DFT results

At the revPBE level, NiAs-type ZrTe [P63/mmc] (remark: doubtful) shows an avg. Fermi velocity vF of 3.111 10⁵ m/s.
At the LAK level, TlPb3 [Fm-3m] (remark: doubtful) shows an avg. Fermi velocity vF of 9.934 10⁵ m/s.
According to DFT (PBE), tetragonal intermetallic Ti2Ag [No. 139] (pressure: 1.5 GPa) has an avg. Fermi velocity vF of 3.274 10⁵ m/s.
At the r2SCAN meta-GGA level, fcc La [Fm-3m] shows an avg. Fermi velocity vF of 4.139 10⁵ m/s.
At the DFT-LDA level, PbVCSn [Pmm2] (remark: doubtful) shows an avg. Fermi velocity vF of 3.040 10⁵ m/s.
At the DFT (PBEsol) level, orthorhombic hafnium titanium germanide HfTiGe2 [No. 38] (ε_biax = +3% in the (001) plane, all other strains zero) (remark: doubtful) shows an avg. Fermi velocity vF of 3.654 10⁵ m/s.
At the vdW-DF-cx level, hexagonal intermetallic CaAl2 [No. 191] (P-3m1 symmetry prior to optimization) (remark: doubtful) shows an avg. Fermi velocity vF of 7.745 10⁵ m/s.
At the DFT (PBE) level, trigonal EuSnNAs [No. 156] shows an avg. Fermi velocity vF of 2.192 10⁵ m/s and a largest local magnetic moment (spin contribution) of 6.559 μ_B.
At the DFT-LDA level, rhombohedral gold gallium oxide AuGaO2 [No. 160] shows an avg. Fermi velocity vF of 1.293 10⁵ m/s.
At the r2SCAN meta-GGA level, tetragonal intermetallic AuGa2 [No. 123] (remark: doubtful) shows an avg. Fermi velocity vF of 9.883 10⁵ m/s.
According to DFT (PBEsol), orthorhombic intermetallic TiCoPtCu [No. 47] (at the lattice parameters of TiCoPtAl) has an avg. Fermi velocity vF of 3.477 10⁵ m/s and a largest local magnetic moment (spin contribution) of 0.000 μ_B.
According to WC, NbTaCo2 [P4/mmm] has an avg. Fermi velocity vF of 2.583 10⁵ m/s and a largest local magnetic moment (spin contribution) of 1.371 μ_B.
At the r²SCAN+rVV10 level, cubic hafnium molybdenum silicide HfMoSi [No. 216] (at the lattice parameters of HfCoSi) shows an avg. Fermi velocity vF of 2.818 10⁵ m/s.
At the vdW-DF level, rhombohedral AuGaNI [No. 160] (remark: doubtful) shows an avg. Fermi velocity vF of 5.868 10⁵ m/s.
At the LAK level, cubic Sn [No. 225] (remark: doubtful) shows an avg. Fermi velocity vF of 15.23 10⁵ m/s.
At the WC level, Mn2CO [P-6m2] shows an avg. Fermi velocity vF of 2.233 10⁵ m/s and a largest local magnetic moment (spin contribution) of 2.929 μ_B.